DFT results

With r2SCAN, we obtain for Pb2CdF6 (Immm) a formation energy from the elements of -2.52 eV per atom.

With r2SCAN, we obtain for BaBeGeO4 (I-4) a formation energy from the elements of -2.63 eV per atom.

Calculations on Ba2HgSi (Fm-3m) with r2SCAN yield a formation energy from the elements of -0.49 eV per atom.

Calculations on LiMgAl2 (F-43m) with r2SCAN yield a formation energy from the elements of -0.01 eV per atom.

Calculations on YAg3Al2 (P6/mmm) with r2SCAN yield a formation energy from the elements of -0.27 eV per atom.

Calculations on Sr2HgUO6 (C2/m) with r2SCAN yield a formation energy from the elements of -2.72 eV per atom.

In the lab, Zn(ClO4)2 (phase not stated) shows a formation enthalpy of -247.86 kJ/mol (298 K, solution calorimetry). With r2SCAN+rVV10, we obtain for Zn(ClO4)2 (P21/c) a formation energy from the elements of -0.28 eV per atom.

With r2SCAN, we obtain for Pd5HgIn4 (R-3m) a formation energy from the elements of -0.50 eV per atom.

Calculations on SrZn(CN2)2 (Cmcm) with r2SCAN yield a formation energy from the elements of -0.57 eV per atom.

In experiments on ZnGeP2 (I-42d), the formation enthalpy is -96.7 kJ/mol. Calculations on ZnGeP2 (Pmc21) with r2SCAN yield a formation energy from the elements of -0.27 eV per atom.

Calculations on CsCl-type LuRh with r2SCAN+rVV10 yield a formation energy from the elements of -1.02 eV per atom.

With PBEsol, we obtain for Sc2InTi2N3 (P3m1) a formation energy from the elements of -1.62 eV per atom.

Calculations on YBiTe2 (Cmcm) with vdW-DF-cx yield a formation energy from the elements of -0.90 eV per atom.

Calculations on K4TiOS3 (R3m) with HSE06 yield a formation energy from the elements of -1.57 eV per atom.

Calculations on BaSrBe4P4 (P4/mmm) with r2SCAN yield a formation energy from the elements of -0.85 eV per atom.

With r2SCAN+rVV10, we obtain for ZnIBr2Cl (C2/c) a formation energy from the elements of -0.72 eV per atom.